Q: What does DFT-HSE06 give for Pt on Si's site in β-Si3N4 [P63/m] (charge +1, spin 1/2, about Cs symmetry, nucleus: N with 2 Si at 1.74 Å and 1 Pt at 1.84 Å, 1.84 Å from the atom with the most spin)?
A: The smallest-magnitude principal value of the ¹⁴N hyperfine tensor is 0.76 MHz, the nitrogen-14 hyperfine interaction tensor eigenvalue with the middle absolute value is 6.87 MHz, the largest-magnitude principal value of the ¹⁴N hyperfine tensor is 28.3 MHz and the core contribution to A_iso(¹⁴N) is -4.69 MHz.